[MACE-MPA-0 (machine-learned potential)] Ta4ZnC2P (P-6m2): lowest q = 0 optical phonon frequency ν_opt (minus sign if imaginary) = 64.35 1/cm
[r²SCAN] Cd2SnO4 (Imma), on the lattice of Mg2SnO4: computed direct band gap = 1.375 eV
[GGA-PBEsol] Hg2Pb2TeSe3 (Fmm2): V/N = 35.1 Å^3/atom
[r²SCAN] Cs2LiInF6 (P-3m1): V/N = 18.4 Å^3/atom
[PET-OMAD-S (machine-learned potential)] Cd2Zn2STe3 (P3m1): ΔEf = -0.39 eV per atom
[AM05] LaCu2SnGe (I4mm): electronic DOS in a window of about ±0.2 eV centered on the Fermi energy = 0.305 states/eV per atom
[r²SCAN] RbLuIn2I6 (R3): K0 = 11 GPa
[r²SCAN] V2Ni2GeSi (P4mm): bulk resistivity at room temperature = 34.2 μΩ cm
[r²SCAN] smithsonite (ZnCO3) (R-3c), -2% biaxial strain in the (11-20) plane: strain along the (11-20) plane normal = 1.602 %
[RPA@r2SCAN] Mn5Rh (P-62m): ΔEf = -0.04 eV per atom
[SevenNet-0 (machine-learned potential)] MgBe2ZnS4 (P-42m), +1% biaxial strain in the (001) plane: lowest q = 0 optical phonon frequency ν_opt (minus sign if imaginary) = 109.6 1/cm
[DFT-LDA] GaAl2B2N5 (Cm): computed direct band gap = 3.009 eV
[r²SCAN] Ba3SSe2 (P-3m1), on the lattice of Pb3SSe2: computed band-gap energy = 1.95 eV
[HSEsol] Mg3BN3 (P63/mmc), -0.8% biaxial strain in the (10-10) plane: computed band-gap energy = 2.36 eV
[r²SCAN] BaGeAs2O8 (C2/m), -2% biaxial strain in the (001) plane: lowest q = 0 optical phonon frequency ν_opt (minus sign if imaginary) = 75.09 1/cm, one-third of the trace of the high-frequency dielectric tensor = 3.132, n∞ (orientational average) = 1.770
[SOGGA11] LiAg2SbS4 (I-4), -0.5% uniaxial strain along [110]: strain energy = 0.148 meV per atom, axial stress under uniaxial loading (tensile positive) = -0.199 GPa
[r²SCAN] Ba3Ti2O7 (Fmm2): lowest q = 0 optical phonon frequency ν_opt (minus sign if imaginary) = 79.05 1/cm, one-third of the trace of the high-frequency dielectric tensor = 4.875, n∞ (orientational average) = 2.208
[PET-MAD-S 1.6 (machine-learned potential)] TaVW4Mo2 (P-4m2): V/N = 15.8 Å^3/atom
[r2SCAN+D3(BJ)-ATM] K2Li2TiSe4 (C222), +2.25% shear strain between [100] and [001] (remark: without LO-TO splitting): highest phonon wavenumber at q = 0 (without LO–TO splitting) = 464 1/cm
[GGA-PBEsol] Sc3ZrN4 (Cmmm): V/N = 11.3 Å^3/atom
[GGA-PBEsol] RbSbTe2 (R-3m) (remark: doubtful): direction-averaged hole mass mh (harmonic mean) = 0.864 mₑ
[GGA-PBEsol] Ba2CN2BrCl (Cm): εs = 8.2
[BLYP] InAlO3 (Pmn21): V/N = 17.3 Å^3/atom
[r²SCAN] Tl2PtIBr5 (I4mm): direction-averaged hole mass mh (harmonic mean) = 0.863 mₑ